HSE run on magnesium nickel oxide (Mg5NiO6) (C2/m, No. 12) finished: calculated maximum bandgap in the neighbourhood of the Fermi energy = 5.192 eV, calculated HOMO-LUMO energy gap ΔEHL = 5.192 eV, largest local magnetic moment (spin contribution) = 1.698 μB
DSH run on CdIn2O4 (I41/amd) finished: calculated maximum bandgap in the neighbourhood of the Fermi energy = 3.541 eV, calculated HOMO-LUMO energy gap ΔEHL = 3.541 eV
HSE run on yttrium gallium aluminum nitride (YGa2AlN4) (Pmm2, No. 25) finished: calculated maximum bandgap in the neighbourhood of the Fermi energy = 2.815 eV, calculated HOMO-LUMO energy gap ΔEHL = 2.815 eV
DD-r2SCANH run on Mg2Cd2SeTe3 (Pmm2, No. 25), point defect V_Te^{×} (site 2 of 2), supercell of 32 atoms finished: calculated maximum bandgap in the neighbourhood of the Fermi energy = 2.623 eV, calculated HOMO-LUMO energy gap ΔEHL = 2.623 eV